Formula & Space group & Case & Method & Remark & Result \\
\hline
rutile germanium dioxide & - & point defect Fᵢ & r2SCAN with HSE06 band edges & a lower state may be missing; a further charge may be stable & q_max (stable charge states) 1 e; lowest stable defect charge state -1 e \\
alpha-tellurium dioxide & #92 & point defect Ge(Te) & DD-RSH-CAM & a further charge may be stable & q_max (stable charge states) 0.00 e; lowest stable defect charge state -2 e \\
cubic diamond (carbon) & - & point defect Be(C) & r2SCAN with HSE06 band edges & - & q_max (stable charge states) 1 e; lowest stable defect charge state -2 e \\
tetragonal barium titanate & - & point defect Mgᵢ & r2SCAN with HSE06 band edges & the perfect host is probably unstable at 0 K; a lower state may be missing; a further charge may be stable & q_max (stable charge states) 2 e; lowest stable defect charge state 0.00 e \\
cubic BAs & F-43m & Mo on B's site & HSE & - & q_max (stable charge states) 1 e; lowest stable defect charge state -1 e \\
2H-tungsten disulfide & - & point defect Li(W) & r2SCAN+rVV10 with HSE06 band edges & - & q_max (stable charge states) 0.00 e \\
diamond-cubic germanium & - & point defect W(Ge) & r2SCAN with HSE06 band edges & a charge may not be stable; a further charge may be stable; this method missed its lab check & q_max (stable charge states) 0.00 e; lowest stable defect charge state -1 e \\
3C-silicon carbide & #216 & point defect Au(C) & HSE & a further charge may be stable & q_max (stable charge states) 3 e; lowest stable defect charge state 0.00 e \\